Calculated properties

HISS run on near-interfacial Ge_i defect in a heterostructure of HfO₂/SiO₂ on Si₀.₇₅Ge₀.₂₅(001) epitaxially strained to Si, 0.9 Å into the Si0.75Ge0.25 from interface 4, the lower (001) face of Si0.75Ge0.25 against SiO2, bonded to 3 O at charge +2, bonded to 2 Si at charge -1 (remark: one site in one model; the same calculation in HSE06 missed its lab check) finished: U_eff (q = 0) = 1.90 eV
transition-state theory on PBEsol run on isolated Bi adatom at the A-type step (square microfacet) of Ru(0001) (remark: the same calculation in r2SCAN+rVV10 missed its lab check on barriers; only a scale, as the barrier is under 3 kT) finished: Γ_hop per path on the terrace at 400 °C = 1.1e+11 s⁻¹
DFT-r2SCAN run on Ta at the Σ9 (111)/(-1-15)[1-10] asymmetric tilt grain boundary in fcc Cu, most stable site, one solute atom per 1.00 nm² finished: nearest Cu neighbour distance from the Ta solute = 2.56 angstrom, Bader charge of the tantalum solute = 1.18 e, Voronoi volume of the Ta solute = 13.3 Å3
ωB97M-V with measured sublimation enthalpies run on the reaction Ir(acac)3(g) + 5/4 CH3OH(g) → Ir(s) + 4 CH3CHO(g) + 5/2 C2H4(g) + 13/4 CO(g), acac: acetylacetonate (remark: this method missed its lab check) finished: reaction enthalpy at 298 K = 4.53 eV
rev-vdW-DF2 on r²SCAN+rVV10 geometries run on amorphous ZrSiO4, reaction Si-O + NH3 → Si-NH2 + H-O of one molecule with one Si-O bond, at one 1.64 Å bond picked for a low transition state, with the attacked Si bonded to 4 O, and the leaving O to 1 Si and 2 Zr at angles of 100° and 137° to the bond (remark: not checked against measurements; a learned potential made the glass; other bonds change too; the search is unsure in glasses with a metal) finished: pre-reactive complex energy relative to the separated reactants (free molecule and empty glass) = -0.85 eV
BEEF-vdW on rev-vdW-DF2 geometries run on bare Rh(111) substrate, ordered monolayer of the carboxylic acid C7HF5O2 (R-COOH → RCOO* + ½ H2, R = pentafluorophenyl), molecular coverage 2.68 nm⁻², 1 per periodic cell (remark: not checked against measurements) finished: per-molecule reaction energy ΔE_r (from the uncoated surface and gaseous reactant, ΔE_r < 0 favorable) = -0.93 eV, work function of the bare surface = 5.35 eV
LAK on r²SCAN geometries run on gallium zinc oxide (amorphous, 1 Ga per 1 Zn), O atom (of a hydroxyl; neighbours Zn at 1.99 Å (which has 4 O), Zn at 2.01 Å (4 O), Zn at 2.04 Å (4 O); H at 1.028 Å; 1.03 Å from the defect) at interstitial H (charge -1; as a hydroxyl; nearest metals Zn at 2.2 Å, Zn at 2.3 Å, Zn at 2.4 Å, Zn at 2.5 Å and Zn at 2.8 Å) (remark: such values missed their lab check; a learned potential made the glass; metals trap two of the electrons; includes a lasting rearrangement of the glass) finished: ¹⁷O C_Q = -3.08 MHz, electric field gradient asymmetry parameter = 0.75
HSE06 (relaxed in HSE06) + transition-state theory with r²SCAN prefactors run on interstitial H in amorphous In-Ga-Zn oxide (In:Ga:Zn = 1:3:2), 168-atom sample no. 3 (remark: a learned potential made the glass; the activation energy is too high, to judge by measurements) finished: log10 of the defect diffusion coefficient in cm²/s for charge state +1 at 100 °C = -23.2, log10 of the defect diffusion coefficient in cm²/s for charge state +1 at 200 °C = -18.8, log10 of the defect diffusion coefficient in cm²/s for charge state +1 at 300 °C = -15.9, log10 of the defect diffusion coefficient in cm²/s for charge state +1 at 400 °C = -13.8
r²SCAN+rVV10 on rescaled rev-vdW-DF2 geometries run on diffusion of subsurface N toward the Si-terminated IrSi(011) surface, b shortest, c longest (b < a < c), N layer of 5.1 nm⁻², 4 per cell, least tightly bound atom from its most stable site at depth ≤ 2.15 Å to its most stable site on the surface, with the others still on the surface (remark: not checked against measurements; the layer reconstructs the surface, and other reconstructions may be lower; a whole plane shifted sideways, so it may depend on the slab's size; metastable, as a structure with another adatom moved lies lower; the saddle leads to a state with another adatom moved) finished: overall electronic energy barrier (w/o ZPVE) = 1.56 eV
RPBE on r²SCAN geometries run on Ti2N (P42/mnm), dissolved Na, rich limits set by the pure elements or spontaneous vacancies, ignoring other compounds (remark: not checked against measurements) finished: equilibrium activation energy for diffusion by the interstitial mechanism, relative to its most stable site (Ti-rich limit) = 2.59 eV, equilibrium activation energy for diffusion by the interstitial mechanism, relative to its most stable site (N-rich limit) = 4.36 eV
DFT-r2SCAN run on zinc-blende GaAs (F-43m), interstitial C, in its lowest form at each charge finished: relaxation volume for q = +1, E_F at the VBM = 15.5 Å3, relaxation volume for q = +1, E_F at the CBM = 33.2 Å3, lowest (most negative or least positive) strain derivative of the formation energy among defect orientations, (001) biaxial tension, charge state +1, Fermi level at the valence band maximum = -159 meV/%, maximum dE_f/dε over defect orientations for biaxial tensile strain in the (001) plane, q = +1, E_F at the VBM = 77 meV/%, lowest slope of formation energy vs. tensile strain among defect orientations, uniaxial stress along [110], charge +1, Fermi level at the valence band maximum = -78 meV/%, max. dE_f/dε over orientations (uniaxial stress ∥ [110], tensile ε > 0, q = +1, E_F = E_VBM) = 87 meV/%
r²SCAN+rVV10 run on Co_Hf in free-standing monolayer 1T-HfSe₂ (remark: depends on the cell's size; a carrier spreads over the cell; a lower bound, as the guest's own compounds aren't counted; not checked against measurements) finished: E^f[D^0] at the Hf-rich limit, with hcp Co as the Co reservoir = 4.83 eV, E^f[D^0] at the Se-rich limit, with hcp Co as the Co reservoir = 0.43 eV
HSE06-D3(BJ)//r²SCAN+rVV10 run on (2×1)-reconstructed Ge(100) surface with each dimer atom capped by a single Br, etch step (*Ge)2(*GeBr)GeBr + H(g) → (*Ge)(*GeBr)GeHBr + *Ge• (H• breaking the Ge-Ge back bond), supercell cross-section 1.28 nm² (remark: not checked against measurements) finished: energy of adsorption before reaction (negative = favourable) = -0.03 eV, E(product) − E(separated reactants) = -0.84 eV
LAK on r²SCAN geometries run on indium gallium oxide (amorphous, 2 In per 1 Ga), O atom (bonded to 3 In and 1 Ga; 2.55 Å from the defect) at interstitial H (charge +1; as a hydroxyl; nearest metals In at 2.5 Å, In at 2.5 Å, In at 2.8 Å, In at 3.0 Å and In at 3.1 Å) (remark: such values missed their lab check; a learned potential made the glass) finished: ¹⁷O C_Q = 3.08 MHz
r²SCAN + T-matrix and Boltzmann transport run on w-aluminium nitride, Zr substitutional on Al, 1 × 10^20 defects per cm^3, each with charge -1 and 2 unpaired electrons, no scattering by free carriers, mean over crystal directions (remark: this method missed its lab check on dopants that give free carriers; the defect's scattering is probably a little low; leaves out scattering by the defect's spin or reorientation) finished: LTC at 300 K with a 20 nm boundary MFP = 25.6 W/(m·K), LTC at 300 K with a 100 nm boundary MFP = 47.7 W/(m·K), LTC at 300 K with a 1000 nm boundary MFP = 71.6 W/(m·K)
ωB97M-V/SMD//B3LYP-D4 run on the aqueous cleavage of the Ge-O bond of Ge(OH)3-OGe(OH)3 (a cluster model of GeO2) by acid hydrolysis with H3O⁺, no further explicit waters, etchant at 1 mol/L, associative path (remark: this method missed its lab check; with so few waters the separated reactants lie too high, so the etchant seems too reactive) finished: E_el(reactant complex) − E_el(separated reactants) = -61.8 kJ/mol, ΔE_elec of TS1 (Ge–O formation, H transfer) vs. separated reactants = -8.3 kJ/mol, electronic energy of the adduct intermediate relative to the separated reactants = -44.4 kJ/mol, electronic energy of TS2 (Ge-O bond cleavage) relative to the separated reactants = -16.1 kJ/mol, E_el(product complex) − E_el(separated reactants) = -39.2 kJ/mol
transition-state theory on r²SCAN+rVV10 run on amorphous Si₄₀O₄₀N₁₈C₁₀H₁₄ cell representing SiOCN with 11 at.% H, reaction Si-C + HCl → Si-Cl + H-C of one molecule with one Si-C bond, a single typical 1.88 Å bond between the attacked Si (bound to 2 O, 2 C) and the leaving C (bound to 2 H, 2 Si, angles to the bond 106°, 107°, 120°) (remark: not checked against measurements; the glass is a bond-switching model; no tunnelling or back reaction) finished: common logarithm of the preexponential factor A in s⁻¹ (T = 25 °C, zero-point contribution included) = 13.6, log10 of the first-order rate constant in s⁻¹ at 400 °C for a molecule adjacent to the bond = -2.2, log10 of the rate in s⁻¹, normalized per bond, at the equilibrium gas loading for 1 bar and 400 °C = -6.0, common logarithm of the preexponential factor A in s⁻¹ (T = 400 °C, zero-point contribution included) = 13.0, log10 of the first-order rate constant in s⁻¹ at 900 °C for a molecule adjacent to the bond = 4.1, log10 of the rate in s⁻¹, normalized per bond, at the equilibrium gas loading for 1 bar and 900 °C = -0.9
PBEsol on HSE06 geometries run on C (Fd-3m), B on C's site next to Mg on C's site, charge +1, spin 1, about C3v symmetry (remark: such values missed their lab check; not corrected for spin contamination) finished: ZFS parameter D (spin-spin only) = 1942 MHz, magnitude of the zero-field splitting parameter E (spin-spin contribution only) = 0.00 MHz
B3LYP-D4/C-PCM run on intermediate in the aqueous cleavage of the Si-Si bond of Si(OH)2-Si on an edge of a ten-atom cage cut from silicon and capped with H, as on a (100) face (a cluster model of silicon) by acid hydrolysis with H3O⁺, 3 further explicit waters, etchant at 1 mol/L, direct path with no adduct; at this point: with the bond broken and a new group on the center finished: Si–Si distance to the leaving group = 4.069 angstrom
HSE06-D3(BJ)//r²SCAN+rVV10 run on hydroxylated α-phase Al₂O₃(0001) at 15.3 bridging OH per nm², reaction O-H* + SnMe(NMe2)3 → O-SnMe(NMe2)2* + HNMe2 (first ligand exchange), slab area 1.37 nm² per cell (remark: r2SCAN+rVV10 missed its lab check on barriers) finished: activation energy from the adsorbed state = 0.78 eV, ΔE_TS (vs. separated reactants) = -0.46 eV, back-reaction barrier from the surface-bound products = 0.01 eV
ωB97M-V//ωB97X-D3(BJ) run on gas-phase dissociation NbCl4(OtBu)⁻ → NbCl4⁻ + OtBu (remark: not checked against measurements) finished: dissociation energy (T = 0 K) = 3.56 eV
DFT-r2SCAN run on non-crystalline In–Ga–Zn oxide with [In]:[Ga]:[Zn] = 2:1:3, metal with a share of the trapped electrons at an O vacancy (charge 0) (remark: such values missed their lab check, which had only other elements; a learned potential made the glass; some sites may ionize in a larger cell; some sites include a lasting rearrangement of the glass) finished: unsigned ¹¹⁵In QCC (C_Q), avg. of 24 In sites = 239 MHz, ¹¹⁵In nuclear quadrupole coupling constant C_Q (absolute value, minimum over 24 indium sites) = 74 MHz, magnitude of the ¹¹⁵In NQCC C_Q, highest of 24 In-occupied sites = 446 MHz, 1σ width of the distribution of indium-115 quadrupolar coupling (C_Q) magnitudes over 24 In sites = 94 MHz, site-averaged magnitude of C_Q for ¹¹⁵In coordinated to 3 O (4 sites) = 315 MHz, site-averaged magnitude of C_Q for ¹¹⁵In coordinated to 4 O (15 sites) = 226 MHz
PBEsol on HSE06 geometries run on monoclinic zirconium(IV) oxide (P2₁/c), pair made of a Ge substitutional on Zr and F in an interstitial position, charge 0, spin 1/2, about C1 symmetry, nucleus: O with 3 Zr at 2.06 to 2.14 Å, 2.49 Å from the atom with the most spin (remark: a lower, rearranged state exists) finished: ¹⁷O A_iso = -4.92 MHz, anisotropic part b of the ¹⁷O hyperfine interaction (A∥ = a_iso + 2b) = -8.52 MHz, nuclear quadrupole coupling constant of ¹⁷O = -0.80 MHz, spin density integrated over the atom's Voronoi cell = 0.052 electrons
RPBE + transition-state theory with a kT/h prefactor run on an O vacancy near the interface of SiO2 on Si0.5Ge0.5(001) strained to Si, 0.9 Å into the Si0.5Ge0.5 from interface 1, total charge 0, reaction: Si-Si + HF → Si-F + H-Si (remark: one path at one site in one model; not checked against measurements) finished: log10 of the reverse-reaction rate per second with zero-point vibrational energy correction, 125 °C = -13.0, log10 of the reverse-reaction rate per second with zero-point vibrational energy correction, 400 °C = -2.2
r²SCAN+rVV10//rev-vdW-DF2 run on Al(CH3CH(CH2)CH3)2(acac) adsorbed on Al-terminated NiAl(100), acac: acetylacetonate (remark: the same calculation in rev-vdW-DF2 missed its lab check) finished: binding energy to the surface (negative if bound) = -3.77 eV, formation energy (reference phases: Al(s), CH₄(g), H₂O(g), H₂(g)) = 6.00 eV
DFT-r2SCAN run on c-diindium trioxide, pair made of a Mo substitutional on In and a N substitutional on O, charge +2, C1 symmetry, local vibrational mode: the 4th highest of 4 found about its light atoms, mostly of atoms other than the defect's N, in a phonon gap (remark: its lab check passed, but had no case like this) finished: ν_harm(¹⁵N) − ν_harm(¹⁴N) for isotopic substitution of the defect N = -0.4 cm^-1
DFT-r2SCAN run on SiC (P63mc), Ta on Si's site at the Si core of the basal 90° Shockley partial, 4H polytype, Burgers vector 1/3⟨1-100⟩, line along ⟨11-20⟩, glide plane (0001), core structure: glide set, with the single-period reconstruction, one defect per 12.3 Å of line finished: d_min(Ta–X) in bulk, X = any neighboring atom, charge state +1 = 2.02 angstrom, Löwdin atomic charge on Ta in the bulk (q = +1) = 1.27 e
transition-state theory on RPBE with r²SCAN+rVV10's prefactor run on a single Pt adatom at an A step (with a square microfacet) of Au(111) (remark: the same calculation in r2SCAN+rVV10 missed its lab check on barriers) finished: Γ_hop per path on the terrace at 25 °C = 1.4e+09 s⁻¹, Γ_hop per path on the terrace at 100 °C = 5.7e+09 s⁻¹, Γ_hop per path on the terrace at 250 °C = 2.9e+10 s⁻¹, Γ_hop per path on the terrace at 400 °C = 7.1e+10 s⁻¹
binary-encounter-Bethe (BEB) theory on G0W0 levels//ωB97X-D3(BJ) run on gaseous MgI2, name: magnesium diiodide (remark: not checked against measurements) finished: electron ionization (EI) cross-section peak energy = 50 eV
r²SCAN with HSE06 band edges run on Zn₄SeS₃ (P-43m), Ta substitutional on Zn, chemically ordered alloy finished: ZPL energy for electron capture by the +2 charge state = 1.87 eV, lattice relaxation energy for electron capture by the +2 charge state = 0.32 eV, mean energy of the phonons coupled to electron capture by a center of charge +2 = 32 meV, lower limit of the Huang-Rhys parameter for electron capture at q = +2 = 9.8, classical nonradiative multiphonon (NMP) barrier for electron capture in charge state +2 = 1.90 eV, emission linewidth at 300 K for electron capture by the +2 charge state = 0.32 eV
PBEsol on HSE06 geometries run on β-Ga2O3 (C2/m), vacancy of O next to a vacancy of O, charge +1, spin 1/2, on the O site with 3 Ga at a mean 1.91 Å and the O site with 3 Ga at a mean 1.87 Å, about C1 symmetry, nucleus: Ga with 4 O at 1.83 to 1.91 Å, 5.79 Å from the atom with the most spin (remark: this charge is never the stable one; the isotropic part lacks core polarization) finished: ⁶⁹Ga isotropic hyperfine coupling = 59.9 MHz, ⁶⁹Ga anisotropic hyperfine parameter b (A∥ = a + 2b) = 1.72 MHz
RPBE on r²SCAN geometries run on V₂N (divanadium nitride) (P-31m), Li in an interstitial position (remark: not checked against measurements) finished: solution energy of Li relative to bulk Li = 3.79 eV